{"formula": "otherwise clean Al₀.₂₅Ga₀.₇₅N(10-10) surface", "case": "reaction NH3(g) + CH3* → NH2* + CH4(g) (exchange with a surface group; the molecule's H atom bonds to the surface group's C atom, and the rest of the molecule stays on the surface) at a surface Ga atom, H on an adjacent N, 1.29 nm² surface cell", "xc": "ωB97M-V//r²SCAN+rVV10", "remark": "not checked against measurements; one random arrangement of the alloy", "energy of adsorption before reaction, with negative values for bound states [eV]": -1.67, "E(separated products) − E(separated reactants) [eV]": -0.43, "reaction energy from separated reactants to adsorbed products, before desorption [eV]": -0.74, "desorption energy of the gaseous product [eV]": 0.31}
{"formula": "Si", "case": "interstitial sulfur atom (Sᵢ), lowest-energy structure on the migration pathway", "xc": "GGA-PBEsol", "remark": "the same calculation in r2SCAN missed its lab check", "P_min (q = 0), lowest principal value of the elastic dipole tensor Pij (P > 0 for expansion) [eV]": 3.0, "median of the three elastic dipole tensor eigenvalues for the defect with charge 0 (positive when the crystal tends to expand) [eV]": 4.8, "largest principal value of the elastic dipole tensor in charge state 0 (positive for lattice expansion) [eV]": 21.2}
{"formula": "α-quartz SiO₂", "case": "fluorine dopant on an oxygen site adjacent to a fluorine dopant on an oxygen site (F_O–F_O), charge 0, atom: Si with 1 F at 1.60 Å, 2 O at 1.62 to 1.63 Å and 1 Si at 2.33 Å, 1.1 Å from the defect", "xc": "PBEsol ΔSCF on r²SCAN geometries", "remark": "such values missed their lab check; the frozen core may make Si's shifts 10 to 20% too large", "Si 2p core-level shift relative to the perfect crystal [eV]": -0.44}
{"formula": "YAl3N4", "sg": "Cm", "case": "C on Al's site, an ordered alloy, on the 2a site with 4 N neighbours at a mean 1.96 Å, with the pure elements as reservoirs", "xc": "rev-vdW-DF2 with HSE06 band edges", "remark": "not checked against measurements", "formation energy ΔEf with the Fermi level at the center of the bandgap [eV]": 4.65, "energetically most favorable charge state, Fermi level halfway between VBM and CBM [e]": 1}
{"formula": "hydroxylated anatase TiO₂(001) slab with 4.7 terminally bound OH per nm² of surface", "case": "surface O atom (bonded to Ti, and to Hf of the adsorbate; 0.2 Å below the adsorbate-free surface's top heavy atom) beside the adsorbed product of the step O-H* + HfCl4 → O-HfCl3* + HCl, areal coverage of 0.78 per square nanometer", "xc": "PBEsol ΔSCF on r²SCAN+rVV10 geometries", "remark": "its lab check passed, but had no case like this; the real surface's full reconstruction is left out; the product may have lower forms", "O 1s binding energy (referenced to the vacuum level of the adsorbate-free surface, calibrated to one measured line) [eV]": 535.73, "EB(O 1s) − EB(substrate O 1s) [eV]": 0.05}
{"formula": "Ir", "sg": "Fm-3m", "case": "free-standing (100) slab, 0.77 nm thick,, 4 atomic planes, ordered array of 6.7 Cl adatoms per nm² on the upper surface, at 300 K, current flow in the [001] direction", "xc": "PBEsol on rescaled r²SCAN geometries", "remark": "not checked against measurements", "conductance per unit width in the ballistic limit (Fermi energy shifted by -0.2 eV) [G₀/nm]": 15.7, "conductance per unit width in the ballistic limit (Fermi energy shifted by -0.1 eV) [G₀/nm]": 15.0, "conductance per unit width in the ballistic limit (Fermi energy shifted by +0.1 eV) [G₀/nm]": 14.2, "conductance per unit width in the ballistic limit (Fermi energy shifted by +0.2 eV) [G₀/nm]": 12.6}
{"formula": "hydroxylated m-ZrO₂(-111), bridging OH coverage 4.5 nm⁻²", "case": "reaction [C6H5N]H* + Hf(NMe2)4 → [C6H5N]Hf(NMe2)3* + HNMe2 (Hf(NMe2)4 = tetrakis(dimethylamido)hafnium) at a full inhibitor layer of aniline (bound by aniline + OH* → C6H6N* + H2O; 2.3 per nm²), less one molecule per cell,, 1.33 nm² supercell", "xc": "HSE06-D3(BJ)//r²SCAN+rVV10", "remark": "not checked against measurements", "energy change of reaction from isolated reactants to adsorbed products [eV]": -2.50, "E(separated products) − E(separated reactants) [eV]": -2.98}
{"formula": "manganese at the Σ7 (0001) twist grain boundary in hexagonal close-packed ruthenium", "case": "one solute per 1.33 nm² of GB, occupying the most loosely packed Ru site", "xc": "r²SCAN", "remark": "this method missed its lab check", "solute segregation energy, referenced to a substitutional site in bulk Ru (negative values favour segregation) [eV]": -0.33}
{"formula": "interstitial H near the interface of amorphous Al2O3 on β-Ga2O3(-201)", "case": "1.1 Å from interface 2 in a-Al₂O₃, bonded to 1 O for q = +1 and to 1 Ga for q = -1", "xc": "HSE", "remark": "one site in one model; the H stays a proton, with its electrons on the stack's own atoms", "net magnetic moment (spin only) in charge state 0 [μ_B]": 1, "nearest-neighbor distance of the H atom, to O, charge state 0 [angstrom]": 1.004, "q_IAO(H), charge state 0 [e]": 0.31, "largest atomic Hirshfeld spin population, on Ga, charge state 0 [μ_B]": 0.39}
{"formula": "zinc-blende InP", "sg": "F-43m", "case": "Ge on In's site, charge +1, no free-carrier scattering, 1e20 defects/cm³", "xc": "r²SCAN + T-matrix and Boltzmann transport", "remark": "this method missed its lab check on dopants that give free carriers", "phonon thermal conductivity at room temperature with the defect's mass mismatch but unchanged force constants [W m-1 K-1]": 47.2}
{"formula": "MoCl(ads) + H(ads) → Mo(ads) + HCl(ads) on Si-terminated Mo₅Si₃(110)", "xc": "harmonic transition-state theory on RPBE//rev-vdW-DF2", "remark": "the saddle is mainly another motion than the bond's breaking", "log10(kf/s⁻¹) at 200 °C, per site at unit coverages": -11.3, "log10(kf/s⁻¹) at 300 °C, per site at unit coverages": -6.8, "log10(kf/s⁻¹) at 400 °C, per site at unit coverages": -3.7, "log10 of the reverse reaction rate per site in s⁻¹ at unit coverages and 300 °C": 12.9}
{"formula": "monoclinic HfO₂", "sg": "P2₁/c", "case": "carbon dopant on an oxygen site adjacent to a carbon dopant on an oxygen site (C_O–C_O), lowest-energy configuration for each charge state", "xc": "r²SCAN", "remark": "not checked against measurements", "lowest eigenvalue of the elastic dipole tensor in charge state +2, with the Fermi level at the VBM (positive for lattice expansion) [eV]": 1.9, "second-largest principal value of the elastic dipole tensor Pij at q = +2 with the Fermi level at the valence band edge (positive sign for expansion) [eV]": 2.3, "maximum eigenvalue of the elastic dipole tensor Pij for q = +2 and EF = E_VBM (positive = expansive) [eV]": 9.7}